Simulation summary

We ran vdW-DF-cx on Ga_{Ge} (next to 5 Ni and 4 Pt) in tetragonal PtNi3Ge2 (P4mm) (with 12.5% gallium) and found that its density of states within about 0.4 eV of the Fermi level is 0.301 states/eV per atom.
We ran DFT-PBEsol on V_{Sc}⁰ (site 1 of 3) in orthorhombic Y2Sc3InN6 (Pmm2) (calculated in a cell of 24 atoms) and found that its theoretical widest gap near the Fermi level is 0.985 eV and its theoretical gap between filled and empty levels is 0.000 eV.
We ran WC on the (001) surface plane of monoclinic Tl2TeCl2Br4 (C2/m) (film 12.1 angstroms in thickness) and found that its ionization potential is 6.4 eV.
We ran OFR2 on Sb_{Fe} in alpha-FeSi2 (1-in-8 replacement) and found that its density of states within about 0.4 eV of the Fermi level is 0.289 states/eV per atom, its spin polarisation near the Fermi level is 18.58 %, its net spin moment of the cell is 5.663 μB and its largest spin moment on one atom is 0.861 μB.
When the (11-20) surface plane of rhombohedral Mg2LaZn2Sn2 (R-3m) (film 11.7 angstroms in thickness) is calculated with optPBE-vdW (remark: doubtful: it includes the strain energy of another functional's geometry), the surface energy is 0.6 J/m².
We ran r2SCAN+rVV10 on a neutral Te vacancy (site 1 of 5) in W3MoS3Te5 (P1) (24-atom cell, from the pure elements) and found that its formation energy is 2.6 eV.
We ran HSE06+D3(BJ) on Cd_{As} (site 1 of 4) in anorpiment (As2S3) (1-in-16 replacement) (remark: doubtful: it includes the strain energy of another functional's geometry) and found that its substitution energy is 1.1 eV.
When Ge substituting for C in Ta2GaC MAX phase (P63/mmc) (1 in 8) is calculated with optB88-vdW, the density of states within about 0.4 eV of the Fermi level is 0.414 states/eV per atom.
As measured, MoSi2 (I4/mmm) has a work function of 4.73 eV. We ran DFT-PBEsol on the (001) surface plane of orthorhombic MoSi2 (Pnma) (film 4.2 angstroms in thickness) and found that its work function is 3.9 eV.
We ran vdW-DF3-opt2 on the (100) surface plane of CaGeO3 perovskite (Pnma) (film 10.6 angstroms in thickness) and found that its electron affinity is 4.8 eV.
We ran EV93 on SrPbSi (Pnma) and found that its density of states within about 0.4 eV of the Fermi level is 0.513 states/eV per atom.
We ran DFT-PBEsol on the (11-20) surface of GaAl3As2Sb2 (P3m1) (8.3 Å film) and found that its surface energy is 0.5 J/m².